Calculated properties

diamond cubic Si (Fd-3m), Ga on Si's site next to a vacancy of Si, charge -1, spin 1, about C3v symmetry
functional: hybrid DFT (HSE06)
remark: such values missed their lab check; not corrected for spin contamination
zero-field splitting D (spin-spin part only): 787 MHz
size of the zero-field splitting E (spin-spin part only): 0.00 MHz

α-quartz SiO2, oxygen–germanium complex (O_i–Ge_Si), +2 charge state, S = 1, near-C1 symmetry
functional: PBEsol on HSE06 geometries
remark: such values missed their lab check; not corrected for spin contamination; values under 150 MHz may be the supercell's
zero-field splitting D (spin-spin part only): 48163 MHz
size of the zero-field splitting E (spin-spin part only): 71 MHz

3C-SiC (F-43m), O on C's site next to a vacancy of Si, 3C polytype, charge 0, spin 1, about C3v symmetry
functional: r2SCAN on HSE06 geometries
remark: such values missed their lab check; not corrected for spin contamination
zero-field splitting D (spin-spin part only): 2105 MHz
size of the zero-field splitting E (spin-spin part only): 0.00 MHz

BN (F-43m), interstitial N, charge +1, spin 1, about D2d symmetry
functional: PBEsol on HSE06 geometries
remark: such values missed their lab check; not corrected for spin contamination
zero-field splitting D (spin-spin part only): 7338 MHz
size of the zero-field splitting E (spin-spin part only): 0.00 MHz

B4 ZnO, nitrogen-for-oxygen substitution, +1 charge state, S = 1, near-C1 symmetry
functional: PBEsol on HSE06 geometries
remark: such values missed their lab check; this charge is never the stable one; not corrected for spin contamination
zero-field splitting D (spin-spin part only): 15642 MHz
size of the zero-field splitting E (spin-spin part only): 484 MHz

zinc-blende InP (F-43m), vacancy of In, charge -1, spin 1, about C2v symmetry
functional: DD-PBE0 on HSE06 geometries
remark: such values missed their lab check; a lower, rearranged state exists; the ground state is unsure; not corrected for spin contamination; values under 150 MHz may be the supercell's
zero-field splitting D (spin-spin part only): -827 MHz
size of the zero-field splitting E (spin-spin part only): 117 MHz

rock-salt MgO, phosphorus-for-oxygen substitution, spin-1 center with charge +1, near-D3d configuration
functional: DD-PBE0 on HSE06 geometries
remark: such values missed their lab check; not corrected for spin contamination
zero-field splitting D (spin-spin part only): 8577 MHz
size of the zero-field splitting E (spin-spin part only): 0.00 MHz

rutile SnO2 (P42/mnm), N on O's site, charge +3, spin 1, about C1 symmetry
functional: PBEsol on HSE06 geometries
remark: such values missed their lab check; this charge is never the stable one; not corrected for spin contamination
zero-field splitting D (spin-spin part only): 25160 MHz
size of the zero-field splitting E (spin-spin part only): 349 MHz